First-principles data

When Co$_2$Ni$_4$Pd (space group R$\bar{3}$m) is calculated with EAM (force field), the volume per atom is 11.7 Å^3/atom.
When RbKNb2O6 (space group P4/mmm) (+1.6% uniaxial strain along [001]) is calculated with PBE, the average electron effective mass is 0.37 m_e.
When Pb2SeTe (space group C2/m) (R-3m order) is calculated with PBE (remark: doubtful: it includes the strain energy of another functional's geometry), the energy relative to the C2/m ordering is -10.51 meV/atom.
We ran PBE on SnSiGe2 (space group P3m1) (+2.4% uniaxial strain along [11-20], other dimensions held) and found that its frequency of the lowest Γ-point optical mode (negative values denote imaginary frequencies) is 41.06 1/cm.
We ran r2SCAN on Heusler LiAg2In (space group Fm-3m) and found that its single-crystal elastic constant C44 is 42.65 GPa and its Poisson's ratio (Voigt–Reuss–Hill average) is 0.370.
We ran PW91 on InAl3Sb4 (space group Pmm2) (-1.5% biaxial strain in the (100) plane) and found that its calculated minimum direct band gap is 0.777 eV.
When HfN$_4$Ta$_3$ (space group P4/mmm) is calculated with LAK, the calculated bandgap is 0.00 eV.
When MnNi$_2$Pd$_2$Pt$_3$ (space group Cmmm) (on the lattice of Fe2MnPt3Ni2) is calculated with PBEsol, the ⟨d$_{NN}$⟩ is 2.594 Å and the ⟨d$_{NN}$⟩ (Pd site, 12-fold coordination) is 2.628 Å.
We ran HSE06 on Cd4Mn2Se3Te3 (space group Pm) (-2.4% biaxial strain in the (001) plane) and found that its magnetization M is 0.83 μB per atom.
When zinc tin diarsenide (space group P$\bar{4}$m2) is calculated with PET-OMat-S (machine-learned potential), the frequency of the lowest Γ-point optical mode (negative values denote imaginary frequencies) is 60.18 1/cm.
We ran LDA on Si3C (space group R3m) (-3% uniaxial strain along [1-100]) and found that its volume per atom is 13.6 Å^3/atom.
We ran PBEsol on C$_2$HfNb (space group P4/mmm) and found that its (ρλ)_ab is 10.60 10⁻¹⁶ Ω m² and its c-axis resistivity–mean free path product is 9.030 10⁻¹⁶ Ω m².
When Mg2Bi (space group P-6m2) is calculated with PBE+D3(BJ)+SOC (remark: doubtful: it includes the strain energy of another functional's geometry), the total-energy difference E − E_P6/mmm is -51.33 meV/atom.
We ran GFN1-xTB (tight binding) on MoNbSe$_4$ (space group P$\bar{6}$m2) (-1.6% biaxial strain in the (0001) plane) and found that its volume per atom is 18.3 Å^3/atom.
When CaMoO$_6$Sn (space group P312) is calculated with PBE, the volume per atom is 13.8 Å^3/atom.
When HfO2 (phase not stated) at ambient pressure is measured, the electronic permittivity is 4 (from refractive index squared). We ran PBEsol on tetragonal hafnium dioxide (at 8 GPa) and found that its frequency of the lowest Γ-point optical mode (negative values denote imaginary frequencies) is 113.3 1/cm and its mean electronic dielectric constant ε$_∞$ is 5.172.